Calculated properties

| Compound | Case | Theory | Ni-Cl distance (bond that the reaction breaks) [Å] | Ni-Cl Mayer bond order (bond that the reaction breaks) | H-N distance (bond that the reaction breaks) [Å] | H-N Mayer bond order (bond that the reaction breaks) | Ni-N distance (bond that the reaction forms) [Å] | Ni-N Mayer bond order (bond that the reaction forms) |
|---|---|---|---|---|---|---|---|---|
| the reactant complex of the gas-phase protolysis Ni(NH2)Cl + NH3 → Ni(NH2)2 + HCl | triplet | ωB97X-D3(BJ) | 2.16 | 0.89 | 1.02 | 0.98 | 2.09 | 0.38 |